DFT results

compound	space group	system	theory	remark	result
La2O2Sn3Y4	I4/mmm	-	MACE-MPA-0 (machine-learned potential)	-	isotropic shear modulus μ (Hill approximation) 34.83 GPa; VRH-averaged elastic modulus E 87.34 GPa; elastic stiffness constant C11 104.4 GPa; elastic stiffness constant C12 51.30 GPa; elastic stiffness constant C13 28.63 GPa; elastic stiffness constant C33 107.7 GPa
Zr2Cu2P3	P-1	Sb substituting for P (next to 4 Cu and 3 Zr), 1 in 12	HSE	-	mean density of states in a window of roughly ±0.4 eV centred on EF 0.286 states/eV per atom
CdHgTe2(001) surface	Pnma	film thickness 12.1 Å	GGA-PBEsol	-	average nearest-neighbor distance ⟨dNN⟩ 2.745 Å; z_max − z_min of the slab's atomic positions 10.22 Å; shortest interatomic distance d_min 2.715 Å
Al2As3B3Sb2	Imm2	-	PET-MAD-S 1.6 (machine-learned potential)	-	V/N 19 Å³ per atom
AsBi3S3	P21/m	-	HISS	-	computed lowest direct band-gap energy E_dir 1.055 eV
Ta4Ga2C	-	(100) film, about 7 Å thick (on the ordered crystal's own axes), with Ti for the outermost Ta	r²SCAN	-	mean density of states in a window of roughly ±0.2 eV centred on EF 0.638 states/eV per atom
Cr2Mn(0001) surface	P-3m1	film thickness 12.2 Å	HISS	doubtful	mean density of states in a window of roughly ±0.2 eV centred on EF 0.536 states/eV per atom
Zr4CoPt	I422	(100) surface, 9.7 Å film	SOGGA	-	work function φ 2.9 eV
Ru4Al5Ge	Cmmm	-	SCAN	doubtful: it includes the strain energy of another functional's geometry	ΔH_mix relative to Ru2Al3 (I4/mmm) and Ru2Ge3 (I4/mmm) -17.67 meV per atom
Ge10Mo4W(001) surface	Fmmm	film thickness 11.7 Å	HSE	-	mean density of states in a window of roughly ±0.2 eV centred on EF 0.487 states/eV per atom
In2Pd3Zn	P4/mmm	-	LDA	-	mean density of states in a window of roughly ±0.2 eV centred on EF 0.355 states/eV per atom
CN6Ta5W2	P3m1	-	optB86b-vdW	doubtful: it includes the strain energy of another functional's geometry	enthalpy of formation -0.9 eV/atom
NbNi3	P63/mmc	-	PET-OMat-S (machine-learned potential)	without LO-TO splitting	highest Γ-point phonon frequency 262 1/cm
AlNbNiRu	F-43m	-	r²SCAN	-	mean density of states in a window of roughly ±0.2 eV centred on EF 0.927 states/eV per atom; mean carrier speed at the Fermi energy 2.958 10⁵ m/s
CoIr2NiSc4	C2/m	-	HSE	-	mean density of states in a window of roughly ±0.4 eV centred on EF 0.444 states/eV per atom
AlHf2Zr3	Amm2	-	GGA-PBEsol	-	enthalpy of formation -0.1 eV/atom
Cu3NiPt2	-	(001) film, thickness: approx. 11 Å, indexing: ordered cell, substitution: Co for outermost Cu	HSE	-	maximum atom-resolved spin moment 2.401 μB
N2TeZr2	P-3m1	Zr-site Hf (Hf_{Zr}), 1/12 substitution	r²SCAN+SOC	-	mean density of states in a window of roughly ±0.4 eV centred on EF 0.105 states/eV per atom
MoO4Y	I41/amd	-	r²SCAN+rVV10	-	V/N 14 Å³ per atom
Li2Se2Sr	P-3m1	-	GGA-PBEsol	-	average electron effective mass 0.62 m₀
AgCu3O4	Fmmm	-	HSE	-	V/N 12 Å³ per atom
NiSiZr(001) surface	P4/nmm	film thickness 19.0 Å	r²SCAN+rVV10	-	mean density of states in a window of roughly ±0.2 eV centred on EF 0.525 states/eV per atom
Cd3HgSe3Te	P3m1	neutral Se-on-Te antisite defect (Se_{Te}), supercell size: 32 atoms	HSE	-	computed largest spacing between adjacent energy levels near the Fermi level 0.582 eV; computed energy of the lowest unoccupied state relative to the highest occupied state 0.582 eV
AsGa4In2P5	P3m1	Ga-site Pb (Pb_{Ga}) (site 2 of 4), 1/16 substitution	sX-LDA	doubtful	net magnetic moment of the simulation cell (spin only) 0.000 μB; maximum atom-resolved spin moment 0.000 μB